Task: estimate the r2SCAN result for NaFeIO6 in P312.
Answer: local magnetic moment on Fe 1.66 μ_B

Q: What does r2SCAN give for Na$_{3}$GdF$_{7}$ in No. 1?
A: The electron effective mass m* is 4.00 m0.